Ca2Al3Ge in Cm | r2SCAN, from the optical spectrum | ħω_p (Drude) 3.57 eV